DFT results

gas-phase dissociation LaMe2⁻ → LaMe⁻ + CH3; ωB97M-V//ωB97X-D3(BJ) (remark: not checked against measurements); dissociation energy at 0 K 2.78 eV
gas-phase dissociation CF2=CH → CF2 + CH, parent molecule: 2,2-difluorovinyl radical; PBE0-D3(BJ)//ωB97X-D3(BJ) (remark: not checked against measurements); bond dissociation energy at 0 K 5.30 eV